With r2SCAN+rVV10 shifted to the HSE06 gap, we obtain for C4H3Br3N2 (P-1) a photon energy hν at the 1 per micron onset of direct absorption of 4.71 eV, a computed E_onset − Eg of 0.29 eV, a photon energy hν at the 10 per micron onset of direct absorption of 5.40 eV, a direct-transition absorption coefficient α(589 nm) of 0.00 per μm and an ideal solar cell efficiency η (thickness L = 0.5 μm, direct absorption) of 0.0 %.

Calculations on AgGaP2O7 (P21/c) with r2SCAN shifted to the HSE06 gap yield a photon energy hν at the 1 per micron onset of direct absorption of 5.90 eV, a computed E_onset − Eg of 0.96 eV, a photon energy hν at the 10 per micron onset of direct absorption of 7.59 eV, a direct-transition absorption coefficient α(589 nm) of 0.00 per μm and an ideal solar cell efficiency η (thickness L = 0.5 μm, direct absorption) of 0.0 %.